{"formula": "bare Mo(110) versus amorphous Si3N4 with 4.3 NH2 and 4.3 NH per nm²", "case": "initial uptake of MoOF4 after the inhibitor aniline (100 Pa; a layer with a one-molecule gap in each cell wherever it stays), precursor supplied at 10 Pa", "xc": "transition-state theory on optB88-vdW//r²SCAN+rVV10 (no better than guessing on published processes)", "remark": "r2SCAN+rVV10 missed its lab check on sticking probabilities; first steps on ideal surfaces, not a film's selectivity; one patch of a glass that a learned potential made; the slab has a lower form; this approach missed its lab check on selectivity; uptake on Mo(110) may be too high", "log10 of the uptake rate ratio of Mo(110) to Si3N4 at 250 °C": 0.0, "log10 of the uptake rate ratio of Mo(110) to Si3N4 at 400 °C": 0.0, "log10 of the uptake rate ratio of Mo(110) to Si3N4 at 550 °C": 0.0}